compound & symmetry & method & mean atomic volume [Å3/atom] \\
\hline
ZrSiS4 & R-3m & PET-OMat-S (machine-learned potential) & 18 \\